Computed values

WC predicts that cubic FeTi (Pm3̄m, cubic) (on the lattice of TiRu) has a ⟨vF⟩ of 3.837 10⁵ m/s and a largest local spin magnetic moment μ_spin of 0.000 μ_B.
GGA-PBEsol predicts that cubic Ni₃Si (Pm3̄m, cubic) (-1.6% uniaxial strain along [111]) has a ⟨vF⟩ of 1.675 10⁵ m/s, a direction-averaged ωp of 1.864 eV, a Drude ħω_p (ab-plane component) of 1.867 eV, an intraband plasma frequency ωp (E ∥ c) of 1.859 eV, a ⟨ρλ⟩ (orientational average) of 24.07 10⁻¹⁶ Ω m² and an in-plane ρλ product of 24.26 10⁻¹⁶ Ω m².